* Co1 Mn2 Ni1 (space group Pmmm, No. 47), under biaxial strain of -1.5% in the (001) plane: PBEsol magnetic moment per atom 0.0 Bohr magnetons per atom
* SrPbAsBr (space group Pmm2): PBEsol+D3(BJ) formation enthalpy -0.8 eV per atom
* Au3 K1 S2 (space group C2/m, No. 12), +2.25% [001] uniaxial strain: r²SCAN calculated energy gap 1.5 eV
* hcp cobalt metal: WC magnetic moment per atom 1.6 Bohr magnetons per atom; vs measured: saturation moment per atom 1.7 μB (hcp)
* Al1 B1 N1 P1 (space group P3m1, No. 156), at the lattice parameters of AlBNAs: PBEsol B0 123 GPa
* O5 Sn1 W1 (space group Pm, No. 6), +2.4% [001] uniaxial strain: HSE06@PBE calculated Eg (direct) 2.623 eV
* zinc blende carborundum, under biaxial strain of +2% in the (111) plane: GFN1-xTB (tight binding) E_strained − E_unstrained 13.36 meV atom⁻¹, average in-plane normal stress (+ tensile, − compressive) 9.193 GPa
* Al2 N3 Sc1 (space group P3m1, No. 156), under biaxial strain of +1% in the (0001) plane: revTPSS atomic volume 12 Å3/atom